Compound  Case  Functional  Remark  Segregation energy from a substitutional site in bulk CoSi (negative if bound) (most stable site) [eV]
Al substituting for Co at the coincidence interface of B20 CoSi(001) with O-terminated α-quartz SiO2(0001)  one solute atom per 1.54 nm², matched at 8:7 surface cells, rotated by 0°, SiO2 strained by 2.9% and 1.8%  RPBE  not checked against measurements; an idealized interface, with no sites tried inside the SiO2; the partner has distorted; the host has moments that may be an artifact; the interface was relaxed in a higher electronic state  -2.21
aluminum on Co sites in the B20 CoSi(001) / N-terminated TiN(111) coincidence interface  area per solute 1.15 nm², supercell with 6:15 surface cells, rotation angle 0°, in-plane strains in TiN of 1.5% and -2.4%  RPBE  not checked against measurements; an idealized interface, with no sites tried inside the TiN; the host has moments that may be an artifact; the interface was relaxed in a higher electronic state; the solute relaxes over 1 Å off that site  -1.91